compound & symmetry & case & functional & remark & result \\
\hline
indium(III) nitride (InN) & - & neutral H(i) defect, 36-atom cell & WC & - & theoretical ε(lowest unoccupied) − ε(highest occupied) 0.000 eV \\
ordered Si0.5Ge0.25Sn0.25 & P-4m2 & neutral Sn(i) defect, under +2% of biaxial strain in the (001) plane, 32-atom cell & DFT-LDA & - & theoretical ε(lowest unoccupied) − ε(highest occupied) 0.000 eV \\
epsilon-iron monosilicide & - & Mn(Fe) defect, 6.25% Mn & r²SCAN & doubtful: the moment doesn't fit the electron count, so bands are partly filled on this k-mesh & theoretical ε(lowest unoccupied) − ε(highest occupied) 0.000 eV \\
AlGa5Sb6 & P1 & - & optB88-vdW & - & theoretical ε(lowest unoccupied) − ε(highest occupied) 0.000 eV \\
AlSi11Ge12 & P3m1 & - & GFN1-xTB (tight binding) & - & theoretical ε(lowest unoccupied) − ε(highest occupied) 0.000 eV \\
ordered CdS0.5Se0.5 & P3m1 & Bi(Se) defect, 1 in 9 & GGA-PBEsol & - & theoretical ε(lowest unoccupied) − ε(highest occupied) 0.000 eV \\
AlSb & I-4m2 & Sn substituting for Al, under -1.5% of biaxial strain in the (001) plane, 25% Sn & DFT-LDA & - & theoretical ε(lowest unoccupied) − ε(highest occupied) 0.000 eV \\
ordered Sn0.25Ge0.625Si0.125 & P3m1 & In(Sn) defect (next to 1 Ge and 3 Si), 25% In & vdW-DF-C09 & - & theoretical ε(lowest unoccupied) − ε(highest occupied) 0.000 eV \\
PdSeS & P21/c & neutral Se vacancy, 24-atom cell & GGA-PBEsol & - & theoretical ε(lowest unoccupied) − ε(highest occupied) 0.000 eV \\
S3SeSnTi & P3m1 & neutral V(S) defect (site 2 of 3), under +1.6% of biaxial strain in the (0001) plane, 24-atom cell & HSE & - & theoretical ε(lowest unoccupied) − ε(highest occupied) 0.746 eV; total spin magnetic moment of the cell 2 μ_B; largest single-site spin moment (m_max) 0.611 μ_B \\
Al2InN7Sc4 & R3m & O(N) defect (site 6 of 7), 14.3% O & GGA-PBE & - & theoretical ε(lowest unoccupied) − ε(highest occupied) 0.000 eV \\
MoS2Te2W & P3m1 & - & rev-vdW-DF2 & - & theoretical ε(lowest unoccupied) − ε(highest occupied) 0.185 eV \\
AlAs2In4P3 & Cm & neutral V(P) defect (next to 1 Al and 3 In), 30-atom cell & r2SCANh+D4 & doubtful: the step to a band edge, which was taken from another method's bands, may not hold here & theoretical ε(lowest unoccupied) − ε(highest occupied) 0.000 eV \\
ordered Ge0.75Si0.25 & Cm & neutral V(Ge) defect (site 8 of 9), 36-atom cell & GGA-PBE & - & theoretical ε(lowest unoccupied) − ε(highest occupied) 0.000 eV \\
CGe2Si3 & P3m1 & Sb(Si) defect (site 5 of 6), 5.56% Sb & DFT-LDA & - & theoretical ε(lowest unoccupied) − ε(highest occupied) 0.000 eV \\
CSi6Sn & P-42m & In(Si) defect (next to 4 Si), 4.17% In & GGA-PBE & - & theoretical ε(lowest unoccupied) − ε(highest occupied) 0.000 eV \\
W2SSeTe2 & P3m1 & As substituting for S, 1 in 4 & GGA-PBEsol & - & theoretical ε(lowest unoccupied) − ε(highest occupied) 0.000 eV \\
SnSi5Ge6 & P3m1 & Bi substituting for Si (site 2 of 5), 1 in 20 & r²SCAN & - & theoretical ε(lowest unoccupied) − ε(highest occupied) 0.000 eV \\
beta-YDS & C2/m & neutral V(Si) defect, 33-atom cell & PBEsol0 & - & theoretical ε(lowest unoccupied) − ε(highest occupied) 3.516 eV; total spin magnetic moment of the cell 4 μ_B; largest single-site spin moment (m_max) 0.908 μ_B \\
Cd4SSeTe2 & R3m & Ag substituting for Cd (next to 3 Se and 1 Te), 1 in 16 & DFT-LDA & - & theoretical ε(lowest unoccupied) − ε(highest occupied) 0.000 eV \\
FeO3Sc & R32 & neutral V(O) defect (next to 2 Fe), 40-atom cell & PBEsol0 & - & theoretical ε(lowest unoccupied) − ε(highest occupied) 2.405 eV; total spin magnetic moment of the cell 0.000 μ_B; largest single-site spin moment (m_max) 3.940 μ_B \\
PdPtTe4 & P2_1/c & neutral V(Te) defect (next to 1 Pd, 2 Pt and 1 Te), 24-atom cell & r2SCAN+rVV10 & - & theoretical ε(lowest unoccupied) − ε(highest occupied) 0.000 eV \\
nevskite (bismuth monoselenide) & - & - & HSE & - & theoretical ε(lowest unoccupied) − ε(highest occupied) 0.181 eV \\
Al3O6Sc & Cm & neutral V(O) defect (next to 2 Al and 1 Sc), 30-atom cell & HSE & - & theoretical ε(lowest unoccupied) − ε(highest occupied) 2.810 eV \\
SnSi13 & R3 & neutral Si vacancy (site 1 of 5), 42-atom cell & GGA-PBEsol & - & theoretical ε(lowest unoccupied) − ε(highest occupied) 0.000 eV \\
As6In7Sb & I-4m2 & - & HSE06+D3(BJ)-ATM & - & theoretical ε(lowest unoccupied) − ε(highest occupied) 0.191 eV \\
chalcopyrite CuInSe2 & I-42d & Cd substituting for In, 1 in 8 & GGA-PBE & - & theoretical ε(lowest unoccupied) − ε(highest occupied) 0.000 eV \\
As3Ga2In3Sb2 & Cm & neutral As(In) defect (next to 1 As and 3 Sb), 30-atom cell & HSEsol & - & theoretical ε(lowest unoccupied) − ε(highest occupied) 0.000 eV \\
InGaSe2 & R3m & Cd substituting for In, 1 in 7 & PBEsol+D3(BJ) & - & theoretical ε(lowest unoccupied) − ε(highest occupied) 0.000 eV \\
As5Ga6P & P3m1 & Si(As) defect (site 1 of 5), 20% Si & DFT-LDA & - & theoretical ε(lowest unoccupied) − ε(highest occupied) 0.000 eV \\
W4Se7Te & P3m1 & neutral W vacancy (site 2 of 4), 36-atom cell & GGA-PBEsol & - & theoretical ε(lowest unoccupied) − ε(highest occupied) 0.000 eV \\
germanium monotelluride (GeTe) & Cm & neutral Ge(Te) defect, under -1.6% of biaxial strain in the (10-10) plane, 32-atom cell & DFT-LDA & - & theoretical ε(lowest unoccupied) − ε(highest occupied) 0.000 eV \\